DFT results

We ran optB88-vdW//rev-vdW-DF2 on the reaction Rh(MeCp)(chd)* → Rh(MeCp)* + chd* on Rh(211) (chd: 1,3-cyclohexadiene) (remark: the same calculation in rev-vdW-DF2 missed its lab check; an adsorbate's ring lies on the surface, and has nearly left its metal; DFT didn't follow the whole path) and found that its activation energy from the adsorbed reactant is 0.06 eV.

When the reaction Ru(cod)(CO)3* → Ru(CO)3* + cod* on Ru(0001) precovered with 7.5 O per nm² (1.59 nm² cell, cod: 1,5-cyclooctadiene) is calculated with RPBE//rev-vdW-DF2 (remark: a ligand is bound by another atom than usual; the barrier may be far too high, as the path may not begin at the reactant's lowest pose; only an estimate, as no saddle converged), the activation energy from the adsorbed reactant is 0.95 eV.